Calculated properties

compound & symmetry & system & theory & remark & isotropic ⁶⁹Ga hyperfine coupling a [MHz] & axial ⁶⁹Ga hyperfine coupling b (A∥ = a + 2b) [MHz] \\
\hline
beta-Ga$_2$O$_3$ & C2/m & titanium-for-gallium substitution adjacent to a lithium-for-gallium substitution (TiGa–LiGa), charge 0, spin 1/2, on the Ga site with 4 O at a mean 1.84 Å and the Ga site with 6 O at a mean 2.00 Å, about C1 symmetry, nucleus: Ga with 4 O at 1.83 to 1.86 Å, 3.31 Å from the atom with the most spin & HSE06 & the isotropic part lacks core polarization & -15.4 & 0.50 \\
rutile SnO$_2$ & P4$_2$/mnm & oxygen vacancy adjacent to a gallium-for-tin substitution (VO–GaSn), charge +2, spin 1/2, about Cs symmetry, nucleus: Ga with 5 O at 1.84 to 2.19 Å, part of the defect, 2.19 Å from the atom with the most spin & HSE06 & the isotropic part lacks core polarization & -28.9 & -1.07 \\
GaN & - & scandium-for-gallium substitution adjacent to a manganese-for-gallium substitution (ScGa–MnGa), charge +2, spin 1, about Cs symmetry, nucleus: Ga with 4 N at 1.92 to 2.06 Å, 3.27 Å from the atom with the most spin, mean of 2 alike & r²SCAN on HSE06 geometries & the isotropic part lacks core polarization; in a test radical the isotropic part was over 25% off the all-electron value & 28.3 & 1.76 \\
GaAs & - & hydrogen interstitial adjacent to an oxygen-for-arsenic substitution (H$_{i}$–O$_{As}$), charge +1, spin 1/2, about Cs symmetry, nucleus: Ga with 4 As at 2.45 Å, 3.93 Å from the atom with the most spin, mean of 2 alike & PBEsol on HSE06 geometries & this charge is never the stable one; the isotropic part lacks core polarization & 68.8 & 5.07 \\
GaP & - & copper-for-gallium substitution (CuGa), charge -1, spin 1/2, about C1 symmetry, nucleus: Ga with 4 P at 2.34 to 2.37 Å, 3.87 Å from the atom with the most spin & HSE06 & the isotropic part lacks core polarization & -31.9 & -0.62 \\
diamond cubic Si & Fd-3m & Au on Si's site next to Ga on Si's site, charge 0, spin 1, about C3v symmetry, nucleus: Ga with 3 Si at 2.39 Å and 1 Au at 2.66 Å, part of the defect, 2.66 Å from the atom with the most spin & DD-PBE0 on HSE06 geometries & the ground state is unsure; the isotropic part lacks core polarization & -21.8 & -2.02 \\
α-quartz SiO2 & P3221 & Ga on Si's site next to interstitial Cu, charge -1, spin 1/2, about C1 symmetry, nucleus: Ga with 4 O at 1.77 to 1.85 Å, part of the defect, 2.82 Å from the atom with the most spin & r²SCAN on HSE06 geometries & this charge is never the stable one; the isotropic part lacks core polarization; in a test radical the isotropic part was over 25% off the all-electron value & 13.4 & 0.25 \\
rutile GeO$_2$ & P4$_2$/mnm & gallium-for-germanium substitution adjacent to a gallium-for-germanium substitution (GaGe–GaGe), charge 0, spin 1, about Cs symmetry, nucleus: Ga with 6 O at 1.87 to 2.08 Å, part of the defect, 2.04 Å from the atom with the most spin & DD-PBE0 on HSE06 geometries & the isotropic part lacks core polarization & -36.2 & -0.79 \\
α-Al$_2$O$_3$ & R-3c & magnesium-for-aluminum substitution adjacent to a gallium-for-aluminum substitution (MgAl–GaAl), charge +2, spin 3/2, about C1 symmetry, nucleus: Ga with 6 O at 1.87 to 2.08 Å, part of the defect, 4.92 Å from the atom with the most spin & r²SCAN on HSE06 geometries & the isotropic part lacks core polarization; in a test radical the isotropic part was over 25% off the all-electron value & -5.14 & 0.41 \\
monoclinic ZrO$_2$ & - & gallium-for-zirconium substitution adjacent to a gallium-for-zirconium substitution (GaZr–GaZr), charge -1, spin 1/2, about C1 symmetry, nucleus: Ga with 6 O at 1.93 to 2.07 Å, part of the defect, 1.98 Å from the atom with the most spin & r²SCAN on HSE06 geometries & this charge is never the stable one; the isotropic part lacks core polarization; in a test radical the isotropic part was over 25% off the all-electron value & -71.2 & -0.76 \\
wurtzite AlN & P63mc & Ga on Al's site next to Y on Al's site, charge +1, spin 1/2, about C1 symmetry, nucleus: Ga with 4 N at 1.90 to 1.97 Å, part of the defect, 1.97 Å from the atom with the most spin & PBEsol on HSE06 geometries & the isotropic part lacks core polarization & -55.2 & 4.10 \\